First-principles data

We ran RPBE on r2SCAN geometries on substitutional Re on the Nb site in amorphous NbN (mean over sites) (remark: not checked against measurements; a learned potential made the glass; sites were chosen for an easy hop of the host's atom) and found that its binding energy to a neighbouring Nb vacancy (positive if they attract) is -0.02 eV, its barrier to hop into a neighbouring Nb vacancy is 1.54 eV and its activation energy of the vacancy hop relative to Nb's own (barrier difference less binding) is 0.11 eV.

We ran PBEsol on r2SCAN geometries on Ag on Nb's site in amorphous NbN (mean over sites) (remark: not checked against measurements; a learned potential made the glass; only 2 sites gave a value; sites were chosen for an easy hop of the host's atom) and found that its binding energy to a neighbouring Nb vacancy (positive if they attract) is 0.14 eV.